Calculated properties

At the DFT-HSE06 level, the P21/c monoclinic phase of ZrO2 with Tm dopants at 18.8% of cation sites and charge-neutralizing O vacancies at 4.69% of sites (fully relaxed, single Zr26Tm6O61 SQS) (remark: not checked against measurements; the monoclinic phase is strongly distorted) shows a mean optical permittivity of 4.31.
According to RPBE at r2SCAN's lattice, a H interstitial defect in HfO4Zr (space group Pc, #7) (polar orthorhombic phase, Hf and Zr in alternate (001) planes, charge +1, C1 symmetry, local vibrational mode: the highest of 3, mainly a stretch of O-H) has a harmonic wavenumber of 3474 cm-1.
At the r2SCAN+rVV10 level, polar orthorhombic (Pca21) ZrO2 with C on 3.12% of the cation sites (stress-free, one quasi-random Zr31CO64 cell) (remark: not checked against measurements) shows a lattice constant a of 5.269 Å, a lattice constant b of 5.066 Å and a lattice constant c of 5.085 Å.
According to HSE06 at r2SCAN's lattice, B incorporated on the Hf sublattice in monoclinic HfO2 (space group P21/c, #14) (q = 0, point group C1) has a mean distance from B to 3 O neighbours (for the defect's B) of 1.378 Å.
At the rev-vdW-DF2//r2SCAN+rVV10 level, the reaction O-H* + WF6 → O-WF5* + HF at a full inhibitor layer of acetic acid (bound by AcOH + OH* → C2H3O2* + H2O; 5.4 per nm²) on a-Al2O3 with a surface OH coverage of 7.2 per nm² (A = 1.11 nm² per cell) (remark: not checked against measurements; an unconfirmed saddle; one patch of a glass that a learned potential made; the reference layer relaxed to a lower form; the slab has a lower form) shows a transition-state energy (relative to the separated reactants) of 2.28 eV, an activation barrier (from the adsorbed state) of 2.56 eV and a shift of the transition-state energy by the inhibitor (inhibited less uninhibited surface, each at its best site) of 2.75 eV.
At the r2SCAN (VASP) level, interstitial Cu at the antiphase boundary on (110) in GaP (space group F-43m) (after sliding sideways from the ideal structure, charge +1, relative to its lowest site in the bulk) (remark: not checked against measurements) shows a site energy (6.8 Å from the fault's middle, beside 4 P) of 0.012 eV.
At the RPBE//rev-vdW-DF2 level, the surface reaction CHCH(CH)O_ads → CHCH(C)O_ads + H_ads on single-crystal Ir(211) shows an activation barrier from the adsorbed reactant of 0.73 eV.
According to DFT-r2SCAN, La-doped wurtzite AlN with La on 33.3% of cation sites (film orientation (0001), +3% biaxial strain, single quasi-random Al32La16N48 supercell, mono-domain) (remark: not checked against measurements) has an elastic constant C11 of 158 GPa, an elastic constant C12 of 82 GPa, an elastic constant C13 of 94 GPa, an elastic constant C33 of 216 GPa and an elastic constant C44 of 51 GPa.
According to optB88-vdW//rev-vdW-DF2, the reaction MoBr* → Mo* + Br* on Mo/N-terminated β-Mo2N(001) (remark: the same calculation in rev-vdW-DF2 missed its lab check) has an activation barrier from the adsorbed reactant of 0.34 eV.
At the DFT-r2SCAN level, a Cu interstitial defect in rhombohedral AlLaO3 (in the lowest-energy configuration along its migration path) (remark: rough, as the host's stress is far from linear; depends on the cell's size; not checked against measurements) shows a relaxation volume (charge +2, Fermi level at the valence band top) of 15.7 Å³ and a relaxation volume (charge +2, Fermi level at the conduction band bottom) of 13.8 Å³.
At the r2SCAN+rVV10 level, Zr(NMe2)4 adsorbed on α-cristobalite SiO2(101) with 2.4 OSiMe3 and 2.4 OH per nm² (coverage 0.61 per nm², intact) (remark: one of several forms of this termination) shows a deformation energy of the surface of 0.10 eV, a deformation energy of the adsorbate of 0.15 eV, an interaction energy of the deformed adsorbate and surface of -1.09 eV and a nonlocal dispersion term of the adsorption energy of -0.74 eV.
According to r2SCAN on r2SCAN+rVV10 geometries, the reaction Si-O + H2 → Si-H + H-O of one molecule with one Si-O bond in amorphous SiOCN with 11% H (modelled as Si40O40N18C10H14) (at the bond with the lowest transition state found) (remark: barely checked against measurements; the glass is a bond-switching model; probably about 0.2 eV too low, to judge by coupled cluster on molecules) has an activation barrier (from the molecule's lowest state beside the bond) of 1.83 eV.
According to r2SCAN+rVV10, a surface N atom (bonded to 3 Si; 1.7 Å below the surface's top heavy atom; one of 3 alike) of β-Si3N4(0001) with 6.0 Cl and 6.0 NH per nm² has a bond length N-Si of 1.71 Å.
According to r2SCAN with semicore states, a Ga atom (bonded to 4 O at 1.83 to 1.93 Å) in amorphous InGaZnO4 of low density (4.75 g/cm³) (defect-free, quenched sample 3) (remark: such values missed their lab check; a learned potential made the glass; the sign means little, as η is near 1) has a quadrupole coupling C_Q of ⁷¹Ga of 24.7 MHz.
According to r2SCAN+rVV10, atomic fluorine on the bare IrO2(110) surface (surface concentration 0.83E14 cm-2) (remark: this method missed its lab check; the thin slab distorts) has an adsorption energy (negative if bound) of -4.28 eV and an adsorption energy (against half a free F2 molecule) of -3.42 eV.
At the rev-vdW-DF2 level, the band of the Mo-O stretch of O bonded to Mo and Ru (one mode per cell) at the reacting site after the step MoOCl4 → MoOCl3* + Cl* on Ru(0001) with no preadsorbed species (in-plane cell area of 1.0 nm²) (remark: the product may have lower forms) shows a mean length of the stretching bonds of 1.789 Å.
According to rev-vdW-DF2 on r2SCAN+rVV10 geometries, one Ru atom on free-standing monolayer 1H-MoSe2 with two neighbouring empty Se columns (remark: the same calculation in r2SCAN+rVV10 missed its lab check) has a binding energy (at its deepest site, against the free atom, positive if bound) of 6.30 eV, an energy relative to the free atom (at the transition state for passing through) of -5.43 eV, an energy relative to an adatom on the pristine sheet (at its deepest site) of -3.50 eV and an energy relative to an adatom on the pristine sheet (at the transition state for passing through) of -2.63 eV.
At the PBE0-D4//rev-vdW-DF2 level, solid Cu(C5H2F7N2)2 (C5H2F7N2 has SMILES N=C(C(F)=C([NH-])C(F)(F)F)C(F)(F)F) (molecular solid crystallizing in P21/c, primitive cell containing 2 formula units) (remark: the same calculation in rev-vdW-DF2 missed its lab check on differences between like compounds) shows a static sublimation energy (no vibrations) of 112.1 kJ/mol, a sublimation enthalpy at 298 K of 107.8 kJ/mol and a D4 dispersion part of the static sublimation energy of 121.3 kJ/mol.
At the DFT-HSE06 level, In on Mo's site in free-standing monolayer 2H-MoS2 (remark: the spin is unsure; may be a broken-symmetry spin state; such sites, shapes and spins missed their lab check) shows a net spin moment (charge +1) of 0.0 μB and a net spin moment (charge -1) of 0.0 μB.
According to r2SCAN+rVV10//rev-vdW-DF2, the reaction AlH2(EtCp)* → AlH(EtCp)* + H* on Al/Co-terminated CoAl(110) (remark: the same calculation in rev-vdW-DF2 missed its lab check; the slab's lower magnetic state isn't used) has an activation barrier from the adsorbed reactant of 0.06 eV and an energy of the transition state relative to the gas-phase reactant of -4.55 eV.
At the r2SCAN+rVV10 level, Sb_5 on fully CH3-terminated Si(111) (one CH3 on each top Si atom) (lowest-energy 3D or upright configuration) shows a shortest Sb-Sb distance within the cluster of 2.80 Å, a shortest distance to a surface H atom of 3.23 Å, a net Bader charge on the cluster of 0.05 e, a net Hirshfeld spin moment on the cluster of 1.0 μB and an adhesion energy against the free cluster frozen in this shape (positive if bound) of 0.50 eV.
At the r2SCAN+rVV10 level, adsorbed HfI4 on the hydroxylated (-111) surface of monoclinic ZrO2, with 4.5 bridging OH groups per nm² (molecular adsorbate, areal density 0.75 nm⁻²) (remark: a bond of the surface opens) shows a shortest bond from adsorbate I to surface Zr of 3.34 Å, a shortest bond from adsorbate Hf to surface O of 2.06 Å, a shortest hydrogen bond (O-H···I, from the surface's H to the acceptor) of 2.38 Å and a largest change in Hf-I bond length on adsorption of 0.255 Å.
According to DD-PBE0 on HSE06 geometries, the H-N pair (H_i–N_O) in sinoite (N2OSi2) (charge +1, spin 1/2, about Cs symmetry, nucleus: Si with 1 O at 1.62 Å and 3 N at 1.72 to 1.73 Å, 3.84 Å from the atom with the most spin, mean of 2 alike) (remark: the isotropic part lacks core polarization) has an isotropic ²⁹Si hyperfine coupling a of 2.04 MHz and an axial ²⁹Si hyperfine coupling b (A∥ = a + 2b) of -0.25 MHz.
At the r2SCAN ΔSCF level, a Ga atom (with a share of the trapped electrons; neighbours O at 1.99, 2.02, 2.13 and 2.26 Å; nearest metal Ga at 2.45 Å; 1.45 Å from the defect) at an O vacancy (charge 0; the missing O was bonded to 3 Ga; nearest metals Ga at 1.4 Å, Ga at 1.5 Å, Ga at 2.3 Å, Ga at 3.2 Å and Ga at 3.6 Å) in Ga2O3 in the amorphous state (remark: not checked against measurements; a learned potential made the glass) shows a core-level Ga 2p binding-energy shift (relative to its element's mean in the defect-free film) of -0.59 eV.
At the ωB97M-V//ωB97X-D3(BJ) level, the reaction GeH(OH)(g) + e⁻ → GeH⁻(g) + OH(g) (remark: not checked against measurements) shows a thermochemical threshold energy at 0 K of 3.19 eV.
At the ωB97M-V without VV10//ωB97X-D3(BJ) level, gaseous GeH2(NCMe) (name: (acetonitrile)dihydridogermanium) (remark: not checked against measurements) shows a mean static electronic polarizability of 11.2 Å³.
At the B3LYP-D4/C-PCM with no outer waters level, aqueous-phase [Zn(C3H6NO3)(H2O)4]+ (octahedral, singlet, ligand bound by 1 amine N and 1 carboxyl O, protonated at alcohol O; ligand, in any protonation state: L-serinate) shows a highest harmonic wavenumber of 3829 cm-1.
According to DFT-PBEsol, monoclinic (P21/c) ZrO2 with Y on 6.25% of the cation sites and compensating vacancies on 1.56% of the O sites, with the dopants filling adjacent cation planes in turn, normal to the polar phase's c axis (stress-free, Zr30Y2O63 cell) (remark: not checked against measurements) has an energy relative to the polar Pca21 phase of -44.5 meV per formula unit.
According to TASK on r2SCAN geometries, SnO2 (P42/mnm) doped on the Sn site at an atomic ratio Mo/(Mo + Sn) = 3.12% (8.6×10²⁰ cm⁻³) (neutral dopants on a regular lattice, r2SCAN cell of the dopant-free crystal, SOC off) (remark: the same calculation in HSE06 missed its lab check; other states lie between the host-like edges) has a computed change in the band gap on doping (between the host-like band edges) of 0.104 eV.
At the scalar-relativistic LDA level, a pair of neutral B and Ti atoms in vacuum (lowest potential curve found, separated-atom asymptote set to zero) (remark: not checked against measurements) shows an interaction energy (0.8 Å apart) of 53.44 eV, an interaction energy (0.9 Å apart) of 29.43 eV, an interaction energy (1 Å apart) of 15.87 eV, an interaction energy (1.1 Å apart) of 8.024 eV, an interaction energy (1.2 Å apart) of 3.421 eV and an interaction energy (1.3 Å apart) of 0.596 eV.
According to scalar-relativistic r2SCAN, a pair of neutral Na and Bi atoms in vacuum (lowest electronic state found, unrestricted calculation) has a net number of unpaired spins (0.3 Å apart) of 0.00, a net number of unpaired spins (0.35 Å apart) of 0.00, a net number of unpaired spins (0.4 Å apart) of 0.00, a net number of unpaired spins (0.45 Å apart) of 0.00, a net number of unpaired spins (0.5 Å apart) of 0.00 and a net number of unpaired spins (0.6 Å apart) of 0.00.
According to B2GP-PLYP-D3(BJ)//ωB97X-D3(BJ), the gas-phase dissociative electron attachment e⁻ + tBuCHO → (CH3)3CCO + H⁻ (parent molecule: 2,2-dimethylpropanal) (remark: not checked against measurements) has a thermochemical threshold energy at 0 K of 3.17 eV.